DFT results

Calculations on RhAl₃ [Pm3̄m] with r2SCAN meta-GGA yield a direction-averaged Drude plasma frequency of 5.476 eV, a directionally averaged resistivity–mean free path product of 13.37 10⁻¹⁶ Ω m², a Poisson's ratio (Voigt–Reuss–Hill average) of 0.324, a longitudinal wave velocity of the polycrystalline aggregate of 6.604 km s⁻¹, a polycrystalline shear wave velocity of 3.373 km s⁻¹ and a Debye temperature ΘD from the average sound velocity of 464.5 K.